Calculated properties

When an isolated pair of neutral Ca and Xe atoms (lowest electronic state found, spin-unrestricted) is calculated with scalar-relativistic r²SCAN, the expectation value of the S² operator with the atoms 2 Å apart is 0.00, the expectation value of the S² operator with the atoms 2.2 Å apart is 0.00, the expectation value of the S² operator with the atoms 2.4 Å apart is 0.00, the expectation value of the S² operator with the atoms 2.6 Å apart is 0.00, the expectation value of the S² operator with the atoms 2.8 Å apart is 0.00 and the expectation value of the S² operator with the atoms 3 Å apart is 0.00.